First-principles data

Mn [P4132], (111) surface, ending in 3 Mn over 3 Mn and 3 Mn by r2SCAN meta-GGA => workfunction 3.88 eV; vs observed: Mn (I-43m): work function 3.8 eV (photoelectric)
ThZn4 [I4/mmm], (001) surface, ending in half a plane of Zn over 2 Zn by r2SCAN meta-GGA => workfunction 4.23 eV